Computed values

Formula; Case; Functional; Remark; Result; experimental value
amorphous indium gallium zinc oxide with an atomic ratio of In:Ga:Zn = 4:2:3; "O atom (of a hydroxyl; neighbours In at 2.08 Å (which has 6 O), In at 2.20 Å (5 O); H at 0.971 Å; 0.97 Å from the defect) at interstitial H (charge +1; as a hydroxyl; nearest metals Ga at 2.4 Å, Zn at 2.5 Å, In at 2.5 Å, Zn at 2.7 Å and In at 2.7 Å)"; LAK with a full core hole on r2SCAN geometries; "such values missed their lab check; a learned potential made the glass"; "shift of the onset of the O K-edge absorption (relative to the same atom without the defect) 2.15 eV; shift of the centroid of the O K-edge absorption (relative to the same atom without the defect) 0.90 eV"; -
TiN(111) with θ(O) = 1 at the next N sites and θ(H) = 1/3 on top of the O; (cyclopentadienyl)tris(dimethylamido)hafnium adsorbed, 0.93 nm² of surface per supercell; r2SCAN+rVV10; "not checked against measurements; crowded by its periodic images"; molecular adsorption energy (negative if bound) -1.51 eV; -
one added water molecule (whole or as two hydroxyls) in amorphous Ga-Zn oxide (Ga:Zn = 1:5); at a site beside a void where it rests at charge 0 as two hydroxyls, with O bonded to Zn at 1.94 Å, Zn at 2.01 Å, Zn at 2.36 Å, and O bonded to Zn at 2.12 Å, Zn at 2.13 Å, Zn at 2.14 Å; DD-PBE0; "a learned potential made the glass; not checked against measurements, and a related check on crystals missed; one site in one model"; energy as two hydroxyls less that as the whole molecule -0.77 eV; -
Be-substituted rocksalt MgO (2 Be_Mg per 16-f.u. cell); one quasi-random arrangement, film strained -2% biaxially in the (001) plane, P1 structure; DFT (PBEsol); not checked against measurements; "strain energy relative to the stress-free cell 12.7 meV per formula unit; mean in-plane stress (positive if tensile) -5.8 GPa"; -
amorphous InGaZnO4 with 6.9 OH groups/nm²; "surface O atom (bonded to 2 Zn, and to Ti of the adsorbate; 0.3 Å below the adsorbate-free surface's top heavy atom) beside intact adsorbed TiCl4, adsorption density 0.86 nm⁻²"; r2SCAN ΔSCF on r2SCAN+rVV10 geometries; "its lab check passed, but had no case like this; one small patch, and a learned potential made the glass; the surface is metastable, as it has a lower form; a bond of the surface opens"; "core-level O 1s binding energy (from the vacuum level of the adsorbate-free surface, calibrated to one measured line) 535.80 eV; core-level O 1s binding-energy shift (relative to the substrate's own line) 1.25 eV; initial-state part of the O 1s shift (relative to the substrate's own line) 1.09 eV; final-state (screening) part of the O 1s shift (relative to the substrate's own line) 0.16 eV"; -
amorphous SiO2 with 4.1 OH/nm²; "reaction O-H* + MoOCl4 → O-MoOCl3* + HCl at a full inhibitor layer of butylphosphonic acid (bound by BuPO3H2 + OH* → PC4H10O3* + H2O; 3.4 per nm²), lateral cell area 1.45 nm², under 10 Pa of gas"; transition-state theory on r2SCAN+rVV10; "not checked against measurements; from a constrained structure, not a true saddle; one patch of a glass that a learned potential made; the slab has a lower form; the true top may be higher; with estimated vibrations"; "log10 of the prefactor of the reaction from the adsorbed state in s⁻¹ (400 °C) 11.7; log10 of the rate constant of the reaction from the adsorbed state in s⁻¹ (400 °C) -9.5"; -
reaction Cu(iPr-amd)* → Cu* + iPr-amd* on Al-terminated θ-CuAl2(001) precovered with 15.9 Al per nm²; 1.83 nm² cell, iPr-amd: N,N'-diisopropylacetamidinate; rev-vdW-DF2; "this method missed its lab check on clean surfaces' barriers; the barrier may be too high, as the path starts above the reactants' lowest state; the saddle has no imaginary mode on a rigid slab"; "activation barrier from the adsorbed reactant 0.36 eV; energy of the transition state relative to the gas-phase reactant -4.25 eV; energy of the transition state less that on the clean surface, both relative to the gas -0.56 eV"; -
Si(100)-(2×1), with one Cl on each dimer atom; one impact of a neutral 15 eV Ar atom, incident along the normal, aimed at a point 0.1 Å from the highest atom, which is Cl, on a line that passes 0.10 Å from Cl 1.9 Å above the top and 0.67 Å from Si at the top, slab at 0 K, depths below the host's highest atom, negative above it; r2SCAN molecular dynamics; one trajectory, not a mean; "gain in potential energy (at 1.3 fs) -0.01 eV; gain in potential energy (at 8.9 fs) 0.06 eV; gain in potential energy (at 16.6 fs) 0.98 eV; gain in potential energy (at 25.1 fs) 6.00 eV; gain in potential energy (at 29.6 fs) 8.42 eV; gain in potential energy (at 62.1 fs) 4.87 eV"; -
splitting of adsorbed N2 into 2 adsorbed nitrogen atoms on the rhodium (111) surface carrying 7.9 NH species per square nanometer; slab area 1.01 × 10⁻¹⁴ cm² per cell; RPBE//rev-vdW-DF2; not checked against measurements; reaction energy (each species adsorbed separately) 2.19 eV; -
β-silicon nitride; platinum incorporated on the silicon sublattice (Pt_Si), in the q = 0 charge state; DFT (r2SCAN); "such values missed their lab check; the frozen core may make Si's shifts 10 to 20% too large"; "initial-state Si 2p binding-energy shift from the perfect crystal (one atom 2.7 Å from the defect's centre) 0.27 eV; initial-state Si 2p binding-energy shift from the perfect crystal (mean over 2 atoms 2.9 Å from the defect's centre) -0.15 eV; initial-state Si 2p binding-energy shift from the perfect crystal (mean over 2 atoms 3.2 Å from the defect's centre, the lower in value of 2 sorts there) -0.41 eV; initial-state Si 2p binding-energy shift from the perfect crystal (one atom 3.2 Å from the defect's centre, the higher in value of 2 sorts there) -0.17 eV; initial-state Si 2p binding-energy shift from the perfect crystal (mean over 2 atoms 3.3 Å from the defect's centre) -0.16 eV; initial-state Si 2p binding-energy shift from the perfect crystal (mean over 2 atoms 3.5 Å from the defect's centre) 0.42 eV"; -
bcc barium; -; DFT (r2SCAN); the structure isn't fully relaxed; lattice constant a 5.070 Å; a = 5.02 Å (bcc, 298 K)
amorphous InZnO_x (In/Zn = 1/5); random atom, no defects; LAK ΔSCF on r2SCAN geometries; "not checked against measurements; a learned potential made the glass"; "core-level O 1s binding-energy shift (relative to its element's mean in the defect-free film, highest of 16 sites) 0.66 eV; scatter (1σ) of the core-level O 1s binding-energy shift (over 16 sites) 0.34 eV; core-level O 1s binding-energy shift (relative to its element's mean in the defect-free film, mean over the 3 sites where it's bonded to 2 In and 2 Zn) -0.24 eV; core-level O 1s binding-energy shift (relative to its element's mean in the defect-free film, mean over the 7 sites where it's bonded to 1 In and 3 Zn) 0.20 eV; core-level O 1s binding-energy shift (relative to its element's mean in the defect-free film, mean over the 5 sites where it's bonded to 4 Zn) 0.00 eV; core-level Zn 2p binding-energy shift (relative to its element's mean in the defect-free film, mean over 4 sites) 0.06 eV"; -
Ir(CH2CHCH2)(CO)(ads) → Ir(CO)(ads) + CH2CHCH2(ads) on Ir(111); -; harmonic transition-state theory on r2SCAN+rVV10//rev-vdW-DF2; the same calculation in rev-vdW-DF2 missed its lab check on barriers; "log10 of the forward rate constant in s⁻¹ (200 °C) 6.3; log10 of the forward rate constant in s⁻¹ (300 °C) 7.3; log10 of the forward rate constant in s⁻¹ (400 °C) 8.1; log10 of the backward rate constant in s⁻¹ (300 °C, per site at unit coverages) 9.1"; -
Ag_4 cluster adsorbed on Al(111); most stable configuration found, no reaction with the surface; RPBE; the same calculation in r2SCAN+rVV10 missed its lab check; "binding energy per atom against isolated adatoms (positive if bound) 0.16 eV; energy to detach one atom as an isolated adatom 0.20 eV; energy per atom relative to the bulk metal 0.10 eV; binding energy per atom against free atoms (positive if bound) 1.92 eV; energy to split into adsorbed clusters of 2 and 2 atoms 0.28 eV"; -
decomposition CH3CH* → CH3C* + H* over Ni-terminated δ-Ni2Si(100), indexed with b < a < c; -; rev-vdW-DF2; this method missed its lab check; activation barrier from the adsorbed reactant 0.75 eV; -
amorphous HfO2 with 6.7 OH per nm²; "reaction O-[C5H13O2Si]* + Hf(NEtMe)4 → O-Hf(NEtMe)3* + [C5H13O2Si]NEtMe* (Hf(NEtMe)4 = tetrakis(ethylmethylamido)hafnium) at a full inhibitor layer of trimethoxy(propyl)silane (bound by Si(nPr)(OMe)3 + H* → SiC5H13O2* + CH4O; 2.5 per nm²), less one molecule per cell,, 1.19 nm² cell"; r2SCAN+rVV10; "not checked against measurements; one patch of a glass that a learned potential made; other bonds change too"; reaction energy (from the separated reactants to the adsorbed products) -0.10 eV; -